Computed values

Q: What does r2SCAN+rVV10 shifted to the HSE06 gap give for monoclinic BiZnO2F (#11)?
A: The refractive index at long wavelengths is 2.03, the electronic permittivity is 4.11, the refractive index at 589 nm is 2.08, the birefringence at long wavelengths is 0.122, the birefringence at 589 nm is 0.141 and the Abbe number is 25.

Q: What does r2SCAN shifted to the HSE06 gap give for cubic Sr4Sb6O19 (#197)?
A: The refractive index at long wavelengths is 1.82, the electronic permittivity is 3.31, the refractive index at 589 nm is 1.85, the Abbe number is 41, the onset of direct absorption at 1 per μm is 4.69 eV and the calculated onset above band gap is 1.26 eV.